Simulation summary

We ran HSE06 on r2SCAN geometries on a Ga atom (bonded to 4 O at 1.83 to 1.88 Å) in a-InGaZnO4 (cooling rate 270 K/ps) (quenched sample no. 7, free of defects) (remark: such values missed their lab check; a learned potential made the glass) and found that its NQCC C_Q for Ga-71 is 15.2 MHz.